Calculated properties

At the rev-vdW-DF2 level, cubic K2NbRuO6 (Fm-3m) shows a N(E) within ~0.4 eV of E_F of 0.497 states/eV per atom.
At the TASK level, orthorhombic UReB4 (Cmmm) shows a N(E) within ~0.4 eV of E_F of 0.587 states/eV per atom.